According to GGA-PBE, TaAs (P-6m2) has a lowest optical phonon at the zone centre (negative if imaginary) of 237.5 cm⁻¹.
According to SevenNet-0 (machine-learned potential), V4CN3 (Cmmm) (remark: doubtful: it relaxed to a cell whose proportions differ from the given one's by over 8%) has a lowest optical phonon at the zone centre (negative if imaginary) of -153.5 cm⁻¹.
At the GGA-PBE level, the indium nitride InN (+2.4% biaxial strain in (0001), no Poisson relaxation) shows a lowest optical phonon at the zone centre (negative if imaginary) of 86.90 cm⁻¹.
At the PET-OMat-S (machine-learned potential) level, LuAu2B2C (I4/mmm) shows a lowest optical phonon at the zone centre (negative if imaginary) of -71.33 cm⁻¹.
According to PBE+D3(BJ), the aluminum copper indium oxide AlCu₂InO₄ (P3̄m1, trigonal) (-2.4% biaxial strain in (0001), no Poisson relaxation) has a lowest optical phonon at the zone centre (negative if imaginary) of 19.79 cm⁻¹.
According to GGA-PBE, Cs3RbCl4 (Cmmm) has a lowest optical phonon at the zone centre (negative if imaginary) of 26.52 cm⁻¹.
According to SevenNet-l3i5 (machine-learned potential), Ba₂As₂O₅ (P2₁/c, monoclinic) has a lowest optical phonon at the zone centre (negative if imaginary) of 39.42 cm⁻¹.
According to GGA-PBEsol, FeSiAs (F4̄3m, cubic) has a lowest optical phonon at the zone centre (negative if imaginary) of 229.9 cm⁻¹.
According to PET-OMAD-S (machine-learned potential), the tungsten molybdenum nitride WMoN₂ (P3̄m1, trigonal) has a lowest optical phonon at the zone centre (negative if imaginary) of 153.8 cm⁻¹.
According to PET-OMat-S (machine-learned potential), CsLa2CAs (P4mm) has a lowest optical phonon at the zone centre (negative if imaginary) of -123.3 cm⁻¹.
At the MACE-MPA-0 (machine-learned potential) level, AlInGa2O6 (R3) shows a lowest optical phonon at the zone centre (negative if imaginary) of 142.9 cm⁻¹.
According to SevenNet-0 (machine-learned potential), intermetallic PtNiCu₄Ga₄ (P4mm, tetragonal) has a lowest optical phonon at the zone centre (negative if imaginary) of 29.65 cm⁻¹.
At the PET-OMat-S (machine-learned potential) level, Al₈C₃Ge₃ (C2/m, monoclinic) shows a lowest optical phonon at the zone centre (negative if imaginary) of -232.9 cm⁻¹.
According to GGA-PBE, the scandium aluminum nitride ScAl₃N₄ (P4̄3m, cubic) has a lowest optical phonon at the zone centre (negative if imaginary) of 268.3 cm⁻¹ and a mean electronic relative permittivity of 5.380.
At the BLYP+D3 level, the zinc telluride ZnTe (+1.2% isotropic strain within the (001) plane) shows a lowest optical phonon at the zone centre (negative if imaginary) of 175.7 cm⁻¹.
According to PBE+D3(BJ), In2Ga2SSe3 (P3m1) has a lowest optical phonon at the zone centre (negative if imaginary) of 19.83 cm⁻¹.
According to GGA-PBEsol, CaCl2-type CaBr₂ (Pnnm, orthorhombic) (+1% [010] uniaxial strain) has a lowest optical phonon at the zone centre (negative if imaginary) of 37.13 cm⁻¹, a mean electronic relative permittivity of 3.312 and a long-wavelength refractive index (mean over directions) of 1.820.
At the revPBE level, intermetallic ZnAg₃ (Cmmm, orthorhombic) shows a lowest optical phonon at the zone centre (negative if imaginary) of 43.86 cm⁻¹.
At the LDA level, 2H-BaMnO3 (P63/mmc) shows a lowest optical phonon at the zone centre (negative if imaginary) of 74.83 cm⁻¹.
At the GGA-PBEsol level, TlAlSSe (R3m, rhombohedral) (+0.75% isotropic strain within the (0001) plane) shows a lowest optical phonon at the zone centre (negative if imaginary) of 44.93 cm⁻¹.
According to GGA-PBE, the aluminum indium oxide AlInO₃ (R3̄c, rhombohedral) has a lowest optical phonon at the zone centre (negative if imaginary) of -138.6 cm⁻¹.
At the LDA level, Ga₄TeSeS₂ (P3m1, trigonal) shows a lowest optical phonon at the zone centre (negative if imaginary) of 27.58 cm⁻¹.
According to LDA, Cu₂SeTe (P6̄m2, hexagonal) has a lowest optical phonon at the zone centre (negative if imaginary) of 96.61 cm⁻¹.
At the PET-OMat-S (machine-learned potential) level, intermetallic Pd₃CuSn₄ (P3̄m1, trigonal) shows a lowest optical phonon at the zone centre (negative if imaginary) of 61.18 cm⁻¹.